DFT results

Task: estimate the r2SCAN+rVV10 result for Ta1 Te6 V2 (space group #12).
Answer: electrons per atom (filled shells, Te 5p) 4.3 and band centre from the Fermi level (filled shells, Te 5p) -2.90 eV

Q: What does HSE06 give for Fe1 O12 P3 V2 (space group #2)?
A: The calculated least direct gap is 1.43 eV.

Q: What does r2SCAN + SOC give for NiFeN (space group P4/mmm)?
A: The magnetic anisotropy constant is -3.29 MJ/m³, the magnetic anisotropy energy is -0.60 meV per magnetic atom and the spin magnetisation is 1.15 T.

Task: estimate the r²SCAN result for Ag5 Au4 Pt1 (space group #123).
Answer: states at the Fermi level per eV per atom of its element (Pt 5d) 0.50, states at the Fermi level per eV per atom of its element (Ag 4d) 0.053 and states at the Fermi level per eV per atom of its element (Au 5d) 0.062

Q: What does r2SCAN+U shifted to the HSE06 gap give for F11 O1 V4 (space group #1)?
A: The refractive index at long wavelengths is 1.73, the electronic permittivity is 3.00, the refractive index at 589 nm is 1.82, the birefringence at long wavelengths is 0.264, the birefringence at 589 nm is 0.349 and the onset of direct absorption at 1 per μm is 2.85 eV.

Task: estimate the r²SCAN result for B1 Ni8 V2 (space group #71).
Answer: nearest neighbours (Ni–B) 1.93 Å and nearest neighbours (V–Ni) 2.46 Å

Task: estimate the r2SCAN + SOC result for Bi1 In2 Se4 (space group #126).
Answer: valence spin splitting 0.00 meV, valence spin splitting coefficient α 0.00 eV Å, conduction spin splitting 0.00 meV and conduction spin splitting coefficient α 0.00 eV Å

Q: What does r2SCAN+rVV10 shifted to the HSE06 gap give for Tl(H2S)(SH) (space group P-1)?
A: The refractive index at 589 nm (at 35° from b) is 2.12, the refractive index at 589 nm (at 52° from a) is 2.26 and the refractive index at 589 nm (at 30° from c) is 2.53.